DFT results

[PBE] tetragonal Bi2Pt2ScY in P-4m2, Sn substituting for Bi (site 2 of 2), 1 out of 8 (remark: doubtful: it includes the strain energy of another functional's geometry): substitution energy = -0.39 eV
[r2SCAN] fluorite-type In2Pt, Al substituting for In, 1 out of 16: substitution energy = -0.25 eV
[optB88-vdW] cubic V3Si, Hf substituting for vanadium, 1 out of 24 (remark: doubtful: it includes the strain energy of another functional's geometry): substitution energy = 0.88 eV
[PET-OMat-S (machine-learned potential)] trigonal SnSi2Ge3 in P3m1, Bi substituting for Sn, 1 out of 4: substitution energy = 0.77 eV
[PBEsol] tetragonal SnZnCu2S4 in I-4, Ga substituting for Zn, 1 out of 4: substitution energy = 0.68 eV
[PBE] orthorhombic ordered W0.5Mo0.5N in Pmm2, Bi substituting for W, 1 out of 8 (remark: doubtful: it includes the strain energy of another functional's geometry): substitution energy = 4.05 eV
[vdW-DF-C09] orthorhombic MgSiN2, Zn substituting for Mg, 1 out of 8 (remark: doubtful: it includes the strain energy of another functional's geometry): substitution energy = 1.53 eV
[SevenNet-0 (machine-learned potential)] GaAlB2N4 in P3m1, O substituting for N (next to 1 B), 1 in 16: substitution energy = -1.94 eV
[PBE+D3(BJ)] hexagonal TaAsCl in P-6m2, S substituting for Cl, 1 out of 8: substitution energy = -0.90 eV
[PBE+D3(BJ)] Sr2AsF in P4/mmm, Te substituting for As, under -3% of biaxial strain in the (001) plane (on the ordered crystal's own axes), 1 in 8 (remark: doubtful: it includes the strain energy of another functional's geometry): substitution energy = 0.17 eV
[r2SCAN+rVV10] orthorhombic Au3AgCs4O4 in Fmm2, Pb substituting for Au (site 1 of 2), 1 out of 9 (remark: doubtful: it includes the strain energy of another functional's geometry): substitution energy = 0.70 eV
[r2SCAN] Bi5Sb3 in R3m, Pb substituting for Sb, 1 in 12 (remark: doubtful): substitution energy = 0.28 eV
[PBE] hexagonal Os3LuB2 in P6/mmm, Pt substituting for Os, 1 out of 18 (remark: doubtful: it includes the strain energy of another functional's geometry): substitution energy = -0.73 eV
[LDA] trigonal AlInYN3 in P3m1, Si substituting for N (next to 3 Al and 3 Y), 1 out of 12 (remark: doubtful: it includes the strain energy of another functional's geometry): substitution energy = 5.82 eV
[r2SCAN] D0c AlPt3, Cd substituting for Al, 1 out of 8 (remark: doubtful: it includes the strain energy of another functional's geometry): substitution energy = 2.40 eV
[r2SCAN+D3(BJ)] trigonal ordered MoS0.5Se1.5 in P3m1, As substituting for S, 1 out of 4: substitution energy = 1.82 eV
[MACE-MPA-0 (machine-learned potential)] trigonal AlGa3In2N6 in P3m1, C substituting for N (site 2 of 6), 1 out of 18: substitution energy = 2.91 eV
[PBEsol] elpasolite Cs2LiYCl6 in Fm-3m, Tl substituting for Cs, 1 in 8: substitution energy = 2.50 eV
[r2SCAN] trigonal Hf3SSe5 in P3m1, Sn substituting for Hf (site 1 of 3), 1 out of 12 (remark: doubtful: it includes the strain energy of another functional's geometry): substitution energy = 4.12 eV
[r2SCAN] orthorhombic ordered TaAs0.5P0.5 in Imm2, Se substituting for P, 1 out of 9 (remark: doubtful: it includes the strain energy of another functional's geometry): substitution energy = 0.96 eV
[optB86b-vdW] Ge3Si in P63mc, Sb substituting for Si, 1 in 8 (remark: doubtful: it includes the strain energy of another functional's geometry): substitution energy = 0.70 eV
[PBE] monoclinic ordered Hf0.25Zr0.75S2 in Pm, Ta substituting for Zr (site 1 of 3), 1 out of 6 (remark: doubtful: it includes the strain energy of another functional's geometry): substitution energy = 2.33 eV
[PET-OMat-S (machine-learned potential)] triclinic Pd3Ru3Re2 in P-1, Au substituting for Ru (next to 5 Pd, 3 Re and 4 Ru), 1 out of 12: substitution energy = 0.34 eV
[PET-OMat-S (machine-learned potential)] trigonal ordered GaP0.5Sb0.5 in P3m1, Mg substituting for Ga (next to 3 P and 1 Sb), 1 out of 18: substitution energy = -0.60 eV